First-principles data

formula, space group, system, functional, high-frequency dielectric constant ε∞ used in the AMSET calculation
cubic CdMg3S4, "P-43m, No. 215", -, perturbation theory (r²SCAN), 4.1
wurtzite-stannite copper magnesium tin sulfide, -, "temperature: 300, bands: hse06, carriers: holes, doping: 19", perturbation theory (r²SCAN), 7.6